Calculations on H transfer from adsorbed N2H4 to the surface, leaving adsorbed NH2NH, on Ir(211) already bearing 1.6 MeCp ligands per square nanometer (slab cell with a surface area of 1.82 nm²) with r2SCAN+rVV10//rev-vdW-DF2 (remark: the same calculation in rev-vdW-DF2 missed its lab check on clean surfaces' barriers) yield an intrinsic activation energy of the surface step, from the adsorbed reactant of 0.58 eV and a reverse activation energy relative to the separately adsorbed products of 1.35 eV.

With r2SCAN+rVV10//rev-vdW-DF2, we obtain for the reaction Mo(CH2CHCH2)Cp(CO)2* → Mo(CH2CHCH2)Cp(CO)* + CO* on Mo(110) precovered with 9.1 CO per nm² (slab cell with a surface area of 1.75 nm²) (remark: the same calculation in rev-vdW-DF2 missed its lab check on clean surfaces' barriers) an intrinsic activation energy of the surface step, from the adsorbed reactant of 1.43 eV and a change in transition-state energy from the clean surface, with both energies relative to the gas of 3.36 eV.